Cu adatom on Cu(111), 1.5% biaxial compression by transition-state theory on RPBE with r²SCAN+rVV10's prefactor (remark: not checked against measurements; only a scale, as the barrier is under 3 kT) -> rate per path of hopping in the easiest direction (25 °C) 3.1e+11 s⁻¹, rate per path of hopping in the easiest direction (100 °C) 4.5e+11 s⁻¹, rate per path of hopping in the easiest direction (250 °C) 6.9e+11 s⁻¹, rate per path of hopping in the easiest direction (400 °C) 8.7e+11 s⁻¹